DFT results

According to r²SCAN, RuTeS in Pbca has a magnetic moment per atom of 0.0 μB per atom.

According to r²SCAN+rVV10, ordered Sr0.5Ca0.5Te in #166 has a magnetic moment per atom of 0.0 μB per atom.

At the r²SCAN+rVV10 level, magnesium telluride in #205 shows a magnetic moment per atom of 0.0 μB per atom.

At the r²SCAN level, Hf9 N12 Rb2 in #157 shows a magnetic moment per atom of 0.0 μB per atom.

According to r²SCAN, Hf3 La2 Te2 in #139 has a magnetic moment per atom of 0.0 μB per atom.

According to r²SCAN, Co3 Zn4 in #164 (remark: the magnetic order is undecided) has a magnetic moment per atom of 0.0 μB per atom.

At the r²SCAN level, Sr3Sn5 in Cmcm shows a magnetic moment per atom of 0.0 μB per atom.

At the r²SCAN level, Cu4 Li6 Mg1 S20 Si5 Zn4 in #82 shows a magnetic moment per atom of 0.0 μB per atom.

At the r²SCAN level, dysprosium oxide in #156 (remark: 4f moments left out) shows a magnetic moment per atom of 0.0 μB per atom.

According to r²SCAN+rVV10, Au1 Rh2 Te4 in #2 has a magnetic moment per atom of 0.0 μB per atom.

At the r²SCAN level, Nb2 S4 V1 in #11 shows a magnetic moment per atom of 0.0 μB per atom.

At the r²SCAN+rVV10 level, C18 Hf4 Na1 S8 in #156 shows a magnetic moment per atom of 0.0 μB per atom.